Relaxed structures from a DFT study of these cases:
- Sc in place of one Al atom in the top plane of the Al/Rh-terminated RhAl(110) surface
- Sc in place of one Al atom 2.2 Å below the Al/Rh-terminated RhAl(110) surface
- Sc in place of one Al atom 4.3 Å below the Al/Rh-terminated RhAl(110) surface

They can include metastable forms, forms that only their symmetry keeps from distorting, and reference structures, such as a clean host or a free molecule. Many lattices were held, and may come from another functional. Learned potentials proposed many of the starting structures, and made any amorphous part.

A slab (35 Al, 36 Rh and 1 Sc atoms), relaxed in rev-vdW-DF2 with the first 24 atoms held:
72
Lattice="8.9631 0 0 -2.9877 8.4505 0 0 0 24.1" pbc="T T F"
Rh 4.482 0 5.5
Al 1.992 0.704 5.5
Rh -0.498 1.408 5.5
Al 5.975 2.113 5.5
Rh 3.486 2.817 5.5
Al 0.996 3.521 5.5
Rh -1.494 4.225 5.5
Al 4.979 4.929 5.5
Rh 2.49 5.634 5.5
Al 0 6.338 5.5
Rh -2.49 7.042 5.5
Al 3.984 7.746 5.5
Al 0 0 7.613
Rh 6.473 0.704 7.613
Al 3.984 1.408 7.613
Rh 1.494 2.113 7.613
Al -0.996 2.817 7.613
Rh 5.477 3.521 7.613
Al 2.988 4.225 7.613
Rh 0.498 4.929 7.613
Al -1.992 5.634 7.613
Rh 4.482 6.338 7.613
Al 1.992 7.042 7.613
Rh -0.498 7.746 7.613
Rh 4.482 0.001 9.72
Al 1.994 0.705 9.714
Rh -0.498 1.408 9.72
Al 5.973 2.112 9.714
Rh 3.486 2.815 9.72
Al 0.997 3.519 9.711
Rh 7.468 4.224 9.717
Al 4.979 4.926 9.711
Rh 2.49 5.634 9.716
Al 0 6.341 9.712
Rh -2.489 7.043 9.717
Al 3.982 7.748 9.712
Al 0.004 0.002 11.839
Rh 6.469 0.704 11.82
Rh 1.499 2.113 11.82
Al 7.964 2.815 11.839
Rh 5.472 3.517 11.821
Al 2.989 4.221 11.843
Rh 0.5 4.93 11.806
Al -1.992 5.634 11.837
Rh 4.48 6.338 11.806
Al 1.991 7.046 11.843
Rh -0.492 7.75 11.821
Al 3.984 1.408 11.863
Rh -0.498 1.408 13.887
Rh 3.481 2.822 13.931
Rh 7.466 4.22 13.887
Rh 2.49 5.634 13.894
Rh -2.486 7.047 13.887
Rh 1.499 8.446 13.931
Al 2.004 0.71 13.998
Al 5.964 2.107 13.998
Al 0.99 3.533 13.954
Al 4.977 4.944 13.953
Al 0.003 6.324 13.953
Al 3.99 7.735 13.954
Rh 6.538 0.668 15.964
Rh 1.43 2.149 15.964
Rh 5.489 3.585 15.96
Rh 0.485 4.926 15.96
Rh 4.496 6.341 15.96
Rh -0.508 7.683 15.96
Al 7.939 2.83 16.152
Al 2.969 4.263 16.178
Al -1.991 5.634 16.174
Al 2.011 7.004 16.177
Al -2.958 8.437 16.152
Sc 3.984 1.409 16.377

A slab (35 Al, 36 Rh and 1 Sc atoms), relaxed in rev-vdW-DF2 with the first 24 atoms held:
72
Lattice="8.9631 0 0 -2.9877 8.4505 0 0 0 24.1" pbc="T T F"
Rh 4.482 0 5.5
Al 1.992 0.704 5.5
Rh -0.498 1.408 5.5
Al 5.975 2.113 5.5
Rh 3.486 2.817 5.5
Al 0.996 3.521 5.5
Rh -1.494 4.225 5.5
Al 4.979 4.929 5.5
Rh 2.49 5.634 5.5
Al 0 6.338 5.5
Rh -2.49 7.042 5.5
Al 3.984 7.746 5.5
Al 0 0 7.613
Rh 6.473 0.704 7.613
Al 3.984 1.408 7.613
Rh 1.494 2.113 7.613
Al -0.996 2.817 7.613
Rh 5.477 3.521 7.613
Al 2.988 4.225 7.613
Rh 0.498 4.929 7.613
Al -1.992 5.634 7.613
Rh 4.482 6.338 7.613
Al 1.992 7.042 7.613
Rh -0.498 7.746 7.613
Rh 4.485 0.001 9.718
Al 1.989 0.711 9.706
Rh 8.464 1.408 9.72
Al 5.975 2.113 9.715
Rh 3.487 2.817 9.72
Al 0.999 3.514 9.706
Rh 7.466 4.224 9.718
Al 4.98 4.93 9.716
Rh 2.494 5.634 9.718
Al 0 6.338 9.715
Rh 6.47 7.041 9.718
Al 3.983 7.745 9.716
Al 8.961 0.002 11.847
Rh 6.474 0.704 11.822
Al 3.982 1.411 11.845
Rh 1.494 2.113 11.825
Al -0.994 2.814 11.845
Rh 5.477 3.521 11.822
Al 2.99 4.223 11.847
Rh 0.509 4.902 11.788
Rh 4.482 6.338 11.822
Rh -0.509 7.774 11.788
Al -1.987 5.635 11.854
Al 1.988 7.04 11.854
Rh 4.503 0.044 13.925
Rh 8.461 1.407 13.91
Rh 3.49 2.818 13.91
Rh 7.448 4.181 13.925
Rh 2.542 5.617 13.927
Rh 6.422 7.059 13.927
Al 1.989 0.706 13.997
Al 5.976 2.113 13.983
Al 0.999 3.519 13.996
Al 4.996 4.923 13.991
Sc 0 6.338 14.04
Al 3.967 7.752 13.991
Rh 6.468 0.707 15.988
Rh 1.495 2.113 15.987
Rh 5.484 3.519 15.988
Rh 4.482 6.338 15.995
Rh 0.52 4.876 16.078
Rh -0.519 7.8 16.078
Al 8.945 0.015 16.181
Al 3.987 1.431 16.187
Al 7.965 2.795 16.187
Al 3.007 4.21 16.181
Al -1.988 5.633 16.203
Al 1.989 7.043 16.203

A slab (35 Al, 36 Rh and 1 Sc atoms), relaxed in rev-vdW-DF2 with the first 24 atoms held:
72
Lattice="8.9631 0 0 -2.9877 8.4505 0 0 0 24.1" pbc="T T F"
Rh 4.482 0 5.5
Al 1.992 0.704 5.5
Rh -0.498 1.408 5.5
Al 5.975 2.113 5.5
Rh 3.486 2.817 5.5
Al 0.996 3.521 5.5
Rh -1.494 4.225 5.5
Al 4.979 4.929 5.5
Rh 2.49 5.634 5.5
Al 0 6.338 5.5
Rh -2.49 7.042 5.5
Al 3.984 7.746 5.5
Al 0 0 7.613
Rh 6.473 0.704 7.613
Al 3.984 1.408 7.613
Rh 1.494 2.113 7.613
Al -0.996 2.817 7.613
Rh 5.477 3.521 7.613
Al 2.988 4.225 7.613
Rh 0.498 4.929 7.613
Al -1.992 5.634 7.613
Rh 4.482 6.338 7.613
Al 1.992 7.042 7.613
Rh -0.498 7.746 7.613
Rh 4.482 0 9.728
Al 1.991 0.7 9.72
Rh 8.464 1.407 9.723
Al 5.98 2.11 9.721
Rh 3.496 2.788 9.691
Al 0.993 3.52 9.721
Rh -1.494 4.225 9.721
Al 4.982 4.93 9.721
Rh 2.479 5.662 9.691
Al -0.005 6.34 9.721
Rh -2.489 7.043 9.723
Al 3.984 7.75 9.72
Rh 6.477 0.706 11.837
Rh 1.469 2.067 11.845
Rh 5.53 3.503 11.845
Rh 0.445 4.947 11.845
Rh 4.506 6.383 11.845
Rh -0.502 7.745 11.838
Al 0 0 11.859
Al 3.988 1.4 11.865
Al -0.982 2.811 11.861
Sc 2.988 4.225 11.876
Al 6.957 5.639 11.861
Al 1.987 7.05 11.865
Rh 4.482 0 13.929
Rh 8.464 1.406 13.931
Rh -1.494 4.225 13.936
Rh -2.488 7.044 13.931
Al 1.99 0.698 14.006
Al 5.982 2.109 14.007
Rh 3.499 2.782 13.99
Al 0.993 3.52 14.014
Al 4.983 4.93 14.014
Rh 2.476 5.668 13.99
Al -0.007 6.341 14.006
Al 3.986 7.752 14.006
Rh 6.473 0.703 16.002
Rh 1.491 2.108 16.008
Rh 5.484 3.519 16.011
Rh 0.491 4.931 16.011
Rh 4.484 6.343 16.008
Rh -0.498 7.747 16.002
Al 0 0 16.189
Al 3.989 1.395 16.216
Al -0.994 2.813 16.185
Al 2.987 4.225 16.203
Al -1.994 5.637 16.184
Al 1.987 7.055 16.216
